PET-OMAD-S (machine-learned potential) predicts that tetragonal Y$_3$ZrRh$_4$ (space group P4/mmm, no. 123) (-2% equibiaxial strain in (001)) has a ΔE vs. the undeformed cell of 7.306 meV/atom and an average in-plane stress (σ$_{xx}$ + σ$_{yy}$)/2 (tensile > 0) of -3.208 GPa. PET-OMAD-S+D3(BJ) (machine-learned potential) predicts that Ga4TeSe3 (space group P63mc) (+1.5% uniaxial strain along [1-100]) has a ΔE vs. the undeformed cell of 1.304 meV/atom and a uniaxial stress (+ tensile, − compressive) of 1.145 GPa. GGA-PBEsol predicts that tetragonal W$_3$MoCu$_2$Al$_{10}$ (space group P4/mmm, no. 123) (+0.5% equibiaxial strain in (001)) has a ΔE vs. the undeformed cell of 0.808 meV/atom and an average in-plane stress (σ$_{xx}$ + σ$_{yy}$)/2 (tensile > 0) of 1.872 GPa. PET-OMAD-S+D3(BJ) (machine-learned potential) predicts that orthorhombic MgZnS$_2$ (space group Pmc2$_1$, no. 26) (-3.6% strain along [010], no Poisson relaxation) has a ΔE vs. the undeformed cell of 8.509 meV/atom and a uniaxial stress (+ tensile, − compressive) of -3.758 GPa. EAM (force field) predicts that tetragonal PtNi$_4$Al$_5$ (space group P4/m, no. 83) (-3% equibiaxial strain in (001)) (remark: doubtful: it relaxed to a cell whose proportions differ from the given one's by over 8%) has a ΔE vs. the undeformed cell of 2.066 meV/atom and an average in-plane stress (σ$_{xx}$ + σ$_{yy}$)/2 (tensile > 0) of -0.679 GPa. r²SCAN gives tetragonal Ta$_3$Cu$_5$ (space group P4/mmm, no. 123) ((001)-plane biaxial strain: +2.4%, cell clamped out of plane) (remark: doubtful) a ΔE vs. the undeformed cell of 18.88 meV/atom. PET-OMat-S (machine-learned potential) gives orthorhombic MgCdSe$_2$ (space group Amm2, no. 38) (-0.5% equibiaxial strain in (100)) a ΔE vs. the undeformed cell of 0.151 meV/atom and an average in-plane stress (σ$_{xx}$ + σ$_{yy}$)/2 (tensile > 0) of -0.162 GPa. r²SCAN gives tetragonal LaAgSbF (space group P4/nmm, no. 129) (under uniaxial strain of -3% in the [001] direction) a ΔE vs. the undeformed cell of 2.851 meV/atom and a uniaxial stress (+ tensile, − compressive) of -1.282 GPa. MACE-MPA-0 (machine-learned potential) gives HfScRu (space group Pmmm) (+0.75% uniaxial strain along [010]) a ΔE vs. the undeformed cell of 0.433 meV/atom and a uniaxial stress (+ tensile, − compressive) of 0.995 GPa. GGA-PBEsol predicts that In5AlP4Sb2 (space group Cm) (-0.5% uniaxial strain along [010]) has a ΔE vs. the undeformed cell of 0.174 meV/atom and a uniaxial stress (+ tensile, − compressive) of -0.398 GPa. GGA-PBEsol gives orthorhombic PbSnTeSe (space group Pmm2, no. 25) (under uniaxial strain of -1.5% in the [100] direction) a ΔE vs. the undeformed cell of 0.937 meV/atom and a uniaxial stress (+ tensile, − compressive) of -0.597 GPa. SevenNet-l3i5 (machine-learned potential) gives Ti2AlC MAX phase (space group P63/mmc) (+4.5% biaxial strain in the (10-10) plane, other dimensions held) a ΔE vs. the undeformed cell of 50.84 meV/atom and an average in-plane stress (σ$_{xx}$ + σ$_{yy}$)/2 (tensile > 0) of 11.69 GPa. r²SCAN gives aluminum nitride (+4.5% [1-100]/[11-20] shear strain) a ΔE vs. the undeformed cell of 8.880 meV/atom and a shearing stress of 6.073 GPa. SevenNet-l3i5 (machine-learned potential) gives rhombohedral Ag$_3$Mn$_3$VS$_8$ (space group R-3m, no. 166) (+0.75% equibiaxial strain in (0001)) a ΔE vs. the undeformed cell of 0.582 meV/atom and an average in-plane stress (σ$_{xx}$ + σ$_{yy}$)/2 (tensile > 0) of 0.667 GPa. r²SCAN+rVV10 gives TaP (space group I41md) (-2% uniaxial strain along [001]) a ΔE vs. the undeformed cell of 4.818 meV/atom and a uniaxial stress (+ tensile, − compressive) of -5.126 GPa. SevenNet-l3i5 (machine-learned potential) gives orthorhombic Ca$_2$Nb$_2$SnGe (space group Cmcm, no. 63) (+1% strain along [010], no Poisson relaxation) a ΔE vs. the undeformed cell of 0.629 meV/atom and a uniaxial stress (+ tensile, − compressive) of 0.829 GPa.